DFT results

Al6As (space group R-3m) by BLYP => volume per atom 27.4 A^3/atom
TiNiSi2 (titanium nickel silicide) (space group P4/mmm, #123), +1.5% (110) biaxial strain by PBE => electronic DOS in a window of about ±0.2 eV centered on the Fermi energy 0.496 states/eV per atom, average band velocity magnitude at EF 4.056 10⁵ m/s
GaAlAs2 (space group P3m1) by LDA => volume per atom 22.5 A^3/atom
ordered ReSe0.75Te1.25 (space group P3m1, #156) by LDA (remark: doubtful: it includes the strain energy of another functional's geometry) => formation enthalpy 0.16 eV atom⁻¹
TaVO4 (tantalum vanadium oxide) (space group Cmmm, #65), +0.8% (001) biaxial strain by PBE => volume per atom 11.4 A^3/atom
CaAl2ZrO6 (calcium aluminum zirconium oxide) (space group R32, #155) by PBE => volume per atom 10.1 A^3/atom
B4NPAs2 (space group P-42m, #111) by WC (remark: doubtful: the gap is so narrow that the bands may be inverted) => electron effective mass 0.34 mₑ
SnGeSi2O8 (space group Cmm2, #35) by PBEsol => volume per atom 9.3 A^3/atom